GGA-PBE gives ordered Zr0.25Ti0.75Si (No. 36) (+1.5% isotropic strain within the (100) plane) a N(E) within ~0.4 eV of EF of 0.425 states/eV per atom, an E_strained − E_unstrained of 5.592 meV atom⁻¹ and a ⟨σ∥⟩ (tension positive) of 3.699 GPa. MACE-MPA-0 (machine-learned potential) gives HfGeO4 (Cmmm) a B0 of 195 GPa. As measured, HfGeO4 (I41/a) has a bulk modulus of 242 GPa. SevenNet-0 (machine-learned potential) predicts that ordered Si2.5Ge0.5P4 (No. 6) has a cell volume per atom of 21.3 Å³/atom. GGA-PBEsol predicts that HfZrGe2O8 (No. 8) has a hole effective mass (harmonic mean over directions) of 2.577 m_0, a Hill-averaged shear modulus GH of 58.68 GPa, a Young's modulus (Voigt–Reuss–Hill average) of 158.9 GPa, a Poisson's ratio (Voigt–Reuss–Hill average) of 0.354 and a polycrystalline longitudinal sound velocity of 6.615 km s⁻¹.